First-principles data

formula  symmetry  theory  remark  calculated band gap [eV]
Sn2TiTaO6  Pmm2  revTPSS  doubtful: a missing or small moment may come from starting with too little spin, or none  0.0
Cs$_2$LiYF$_6$  Fm$\bar{3}$m, no. 225  r2SCAN  -  8.5